HSE06 hybrid DFT predicts that the cadmium–boron complex (CdGa–BGa) in wurtzite gallium nitride (No. 186) (charge 0, spin 1/2, about C1 symmetry, nucleus: Cd with 4 N at 2.14 to 2.35 Å, part of the defect, 2.35 Å from the atom with the most spin) (remark: the isotropic part lacks core polarization) has an isotropic hyperfine parameter a(¹¹¹Cd) of 361 MHz and an axial part (A∥ − a_iso)/2 of the cadmium-111 hyperfine interaction of -40.2 MHz.